We ran PBEsol on HSE06 geometries on the complex formed by substitutional Sc on the Al site and a N vacancy in wurtzite AlN (P6$_3$mc) (charge -1, spin 1, about Cs symmetry, nucleus: N with 4 Al at 1.87 to 1.93 Å, 3.56 Å from the atom with the most spin, mean of 4 alike) and found that its a$_{iso}$(¹⁴N) is 10.6 MHz, its ¹⁴N dipolar HFCC A$_{dip}$ (A∥ = A$_{iso}$ + 2A_dip) is 1.15 MHz, its e²Qq/h (¹⁴N) is -0.17 MHz and its ∫(ρ↑ − ρ↓) dV over the atom's Voronoi cell is 0.056 electrons.